First-principles data

Formula	Space group	System	Functional	Result
Mo (molybdenum)	Im-3m	ordered alloy with Re on 1 of 16 Mo sites, uncharged Mo15Re ordered cell, symmetry Pm-3m, pulled along [100] under uniaxial stress	r2SCAN	transverse strain (perpendicular to the load and to [010], at 13.8% tensile strain) -3.8 %; transverse strain (perpendicular to the load and to [010], at 15% tensile strain) -4.4 %
W (tungsten)	Im-3m	ordered alloy with Hf on 1 of 16 W sites, uncharged W15Hf ordered cell, symmetry Pm-3m, pulled along [100] under uniaxial stress	r2SCAN	transverse strain (perpendicular to the load and to [010], at 15% tensile strain) -4.2 %; transverse strain (perpendicular to the load and to [010], at 17.5% tensile strain) -5.1 %; transverse strain (perpendicular to the load and to [010], at 20% tensile strain) -6.0 %
cubic RuSi (ruthenium monosilicide)	Pm-3m	relaxed [111] tensile loading at a fixed hydrostatic pressure of 8 GPa, with the pressurized crystal as the stress and strain reference	r2SCAN	transverse strain (along [1-10], at 1% tensile strain) -0.4 %; transverse strain (along [1-10], at 2.5% tensile strain) -0.8 %; transverse strain (along [1-10], at 5% tensile strain) -1.6 %; transverse strain (along [1-10], at 7.5% tensile strain) -2.2 %